[BLYP] Ir3Rh (I4/mmm), (100) surface, 5.7 Å film: work function = 4.78 eV
[r2SCAN] tetragonal WMo₂Cr (P4/mmm, No. 123), (110) surface, 6.5 Å slab: work function = 4.76 eV
[r2SCAN] tetragonal TaV₂Co₅ (I4/mmm, No. 139), (100) surface, 7.2 Å slab: work function = 4.57 eV
[HSE06] hexagonal Y₃Ir₂NiAl₃ (P6̄2m, No. 189), (101̄0) surface, 6.0 Å slab: work function = 3.15 eV
[PBEsol] Co4ZnGa3 (R-3m), (10-10) surface, 5.8 Å film: work function = 4.59 eV
[PBEsol] hexagonal YPd₂Sb (P6₃/mmc, No. 194), (112̄0) surface, 11.3 Å slab: work function = 4.14 eV
[HSE06] orthorhombic Ir₂Ni (Immm, No. 71), (100) surface, 12.1 Å slab: work function = 4.90 eV
[HSE06] Sc₄FeGa, (010) slab, ≈12-Å-thick layer, indices in the ordered crystal's lattice basis: work function = 3.32 eV
[PBEsol] SrMg2Zn2 (I4/mmm), (100) surface, 8.8 Å film: work function = 3.36 eV
[WC] hexagonal Ba₂CuZn (P6₃/mmc, No. 194), (101̄0) surface, 11.5 Å slab: work function = 1.23 eV
[PBEsol] orthorhombic In₃Te (Pnma, No. 62), (001) surface, 12.9 Å slab: work function = 3.94 eV
[r2SCAN+rVV10] tetragonal Mn₂Hg₅ (P4/mbm, No. 127), (100) surface, 9.7 Å slab: work function = 4.14 eV
[r2SCAN] Zr3RhGa5 (P-62m), (10-10) surface, 11.4 Å film: work function = 3.62 eV
[HSE06] tetragonal ZrCo₄Ge₆ (I4̄2m, No. 121), (001) surface, 12.8 Å slab: work function = 5.10 eV
[WC] tetragonal LaRhGa (P4/nmm, No. 129), (100) surface, 6.4 Å slab: work function = 2.75 eV
[r2SCAN+D3(BJ)] monoclinic Mo₂ReS₅Te (Cm, No. 8), isolated sheet, number of layers: 1 (remark: doubtful): work function = 4.76 eV